Computed values

| Formula | Space group | Method | Result |
|---|---|---|---|
| Sc3Zr5 | Pmm2 | r²SCAN | net moment 0.00 μB/atom |
| CaO4Te | Pbcn | r²SCAN | gap slope with pressure 38.8 meV/GPa; calculated gap slope with log volume -3.57 eV; calculated least direct gap slope with log volume -3.57 eV; hydrostatic bulk modulus 91.9 GPa |
| Au3GdPd2 | Imm2 | r²SCAN | magnetisation 0.74 T; spin polarisation at Fermi level 17 % |
| O10Te4Zn2 | Pnma | r²SCAN | mean Bader charge (Zn) 1.41 e; mean Bader charge (Te) 2.40 e; mean Bader charge (O) -1.24 e |
| Ag2MnAuCl6 | P1 | r2SCAN+U+rVV10 | sizes of spin moments (with spin-orbit coupling, Ag) 0.14 μB; sizes of spin moments (with spin-orbit coupling, Mn) 4.30 μB; net spin moment (with spin-orbit coupling) 4.04 μB per formula unit |
| MgZn3Te4 | I-42m | r2SCAN+rVV10 | bulk over shear modulus 2.32; longitudinal sound speed 3.84 km/s; transverse sound speed 2.01 km/s; mean sound speed 2.25 km/s; Debye temperature 217 K; minimum lattice thermal conductivity 0.46 W/(m K) |
| RhRuS4 | P2_1/c | r²SCAN | resistivity times mean free path along worst axis 103 ×10⁻¹⁶ Ω m² |
| Na3AuIn3O8 | C2/m | r2SCAN shifted to the HSE06 gap | refractive index at 589 nm (at 29° from c) 2.06; refractive index at 589 nm (at 31° from b) 2.32; refractive index at 589 nm (at 23° from a) 3.22 |
| C2Hf3In | P6_3/mmc | r²SCAN | shear modulus 119 GPa; Young's modulus 286 GPa; Poisson ratio 0.20; density 11.7 g/cm³; hydrostatic bulk modulus 159 GPa; universal anisotropy index 0.09 |
| La4OSn2 | P2_1/m | r²SCAN | magnetisation 0.10 T; spin polarisation at Fermi level 47 % |
| Np3Rb4S10 | I4/mmm | r2SCAN+rVV10 | mean Bader basin volume (Rb) 28.2 Å³; mean Bader basin volume (Np) 17.7 Å³; mean Bader basin volume (S) 32.0 Å³ |
| C32H32Br2N4Pd | P-1 | r2SCAN+rVV10 | hole mass (at 9° from b) 25 m_e; hole mass (at 16° from a) 39 m_e |
| Ca2Ga3Rh | R-3m | r²SCAN | energy of formation -0.62 eV/atom |
| Na2Nb4O11 | Cc | r²SCAN | distance to the next valence band 0.00 eV |
| F8Pu2Zn | C2/m | r2SCAN+U | field gradient Vzz (Zn) -6.90 ×10²¹ V/m²; field gradient's asymmetry (Zn) 0.33; quadrupole coupling size (Zn) 20.4 MHz; highest NQR line (Zn) 5.99 MHz |
| LaSrTe2 | R-3m | r2SCAN+rVV10 | volume 35.0 Å³/atom |